{"formula": "Li7AgAuN3", "sg": "R3m", "xc": "PBE+D3", "average electron effective mass [m0]": 0.21}
{"formula": "LiAg3Pd2H4", "sg": "#38", "xc": "PET-MAD-S 1.6 (machine-learned potential)", "remark": "doubtful: the cell and its end members may not have kept one structure", "formation energy referenced to the I4/mmm phases of Li2PdH2 and Ag2PdH2 [meV per atom]": -0.694}
{"formula": "ZnIn2S4 (indium zinc sulfide)", "sg": "#82", "case": "Sn-on-In substitution (site 1 of 2), 10% Sn", "xc": "WC", "remark": "doubtful: the moment doesn't fit the electron count, so bands are partly filled on this k-mesh", "total spin magnetic moment of the cell [μ_B]": 0.750, "largest atomic spin magnetic moment [μ_B]": 0.115}
{"formula": "(001)-oriented monoclinic hafnium dioxide surface", "sg": "#14", "case": "7.9 Å film", "xc": "RPBE", "calculated bandgap [eV]": 4.37, "lab value": "bulk HfO2 (monoclinic, P21/c): band gap 5.8 eV"}